First-principles data

r²SCAN+rVV10 predicts that w-ZnO with 4.17% Zr and 4.17% compensating vacancies on the cation sublattice (stress-free, one quasi-random Zn44Zr2O48 cell) has a mean Z*⊥(Zn), perpendicular to c of 2.08 e, an average Born effective charge of Zn, ∥ c of 2.13 e, a mean Z*⊥(Zr), perpendicular to c of 4.13 e, an average Born effective charge of Zr, ∥ c of 4.62 e, a mean Z*⊥(O), perpendicular to c of -2.08 e and an average Born effective charge of O, ∥ c of -2.15 e. r2SCAN predicts that the V_Ru–B complex in Ru2Al3 in I4/mmm (B next to 4 Ru and 1 Al, one Al atom moved from its own site to a site of Ru, including the vacancy's formation, B taken from α-rhombohedral B, removed Ru referred to the pure element) (remark: not checked against measurements) has a solution energy without ZPE correction of 2.36 eV. r²SCAN ΔSCF on r²SCAN+rVV10 geometries gives a surface Al atom (bonded to F and 3 N; 1.7 Å below the adsorbate-free surface's top heavy atom; one of 2 alike) beside intact adsorbed TiCl4 on AlN(0001), with three F for every four top Al atoms (coverage 1.00 per nm²) (remark: its lab check passed, but had no case like this; the slab has an unscreened polarization field; a bond of the surface opens) a screening component of the substrate-referenced aluminum 2p3/2 binding-energy shift of 0.38 eV. PBE0-D3(BJ)//ωB97X-D3(BJ) gives the gas-phase dissociation WCl5(NMe3) → WCl5 + NMe3 (remark: not checked against measurements) a bond dissociation energy (BDE) at 0 K of 1.04 eV.